{"compound": "C on O's site near the interface of amorphous Al2O3 on amorphous InGa3Zn2O8", "system": "1.8 Å into the amorphous InGa3Zn2O8 from interface 1", "method": "HSE06", "remark": "one site in one model; one charge is only metastable; includes a wider rearrangement of the stack; an unsure charge correction; its depth differs with its charge; this method missed its lab check", "ε(+6/+4) − E_VBM, a-InGa3Zn2O8 [eV]": 4.05}
{"compound": "Zn_Hf near the a-HfO2/a-InGa3Zn2O8 interface", "system": "z = 2.5 Å into a-HfO2 (z = 0 at interface 2), bonding neighbors: 6 O", "method": "r2SCAN", "remark": "one site in one model; a metastable level in HSE06; the glass itself may hold the carrier; includes a wider rearrangement of the stack; involves a charge at which the stack's own anions bond to each other; the same calculation in HSE06 missed its lab check", "ε(+2/+1) − E_VBM, a-InGa3Zn2O8 [eV]": 0.67}